{"compound": "Hf-alloyed SrTiO3 perovskite with 1 Hf on the Ti sublattice per 4 formula units", "system": "fully strained epitaxial (001) film on SrMoO3, P1 phase", "method": "PBEsol", "remark": "not checked against measurements; for one orientation of the dopants", "ΔE_strain relative to the unstrained structure [meV per formula unit]": 3.7, "⟨σ∥⟩ (tension positive) [GPa]": 1.4, "biaxial strain (positive = tensile) [%]": 0.24}